Calculated properties

crystal, system, theory, result
wurtzite Al0.67Sc0.33N with Si on 8.33% of the cation sites and C on 8.33% of the anion sites, "stress-free, one quasi-random Al28Sc16Si4C4N44 cell, lowest unconstrained path found for polarization reversal in 48 formula units", r²SCAN+rVV10, saddle-point volume per cation site 23.15 Å³; c/a ratio at the saddle point 1.531; calculated Eg (at the transition state) 2.48 eV
"(Mg, Mo)-codoped w-GaN with Mg on 6.25% and Mo on 2.08% of cation sites", "σ = 0, Ga₄₄Mg₃MoN₄₈ SQS (one configuration), lowest path found for P reversal of 48 f.u., no constraint on the path", r²SCAN+rVV10, saddle-point volume per cation site 23.44 Å³; c/a ratio at the saddle point 1.641; calculated Eg (at the transition state) 1.33 eV
"(Ca, Nb)-codoped GaN in the rocksalt structure (33.3% and 16.7% of cation sites, respectively)", "unstressed, disorder represented by a single Ga₂₄Ca₁₆Nb₈N₄₈ quasirandom cell", r²SCAN+rVV10, crystal volume per cation-sublattice site 23.83 Å³
"Sc,W-codoped polar orthorhombic Hf₀.₅Zr₀.₅O₂ (Pca2₁) with 12.5% Sc and 6.25% W on the cation sites", "σ = 0, Hf₁₃Zr₁₃Sc₄W₂O₆₄ SQS (one configuration), lowest path found for P reversal of 32 f.u., no constraint on the path", r²SCAN+rVV10, saddle-point volume per cation site 33.58 Å³; calculated Eg (at the transition state) 3.21 eV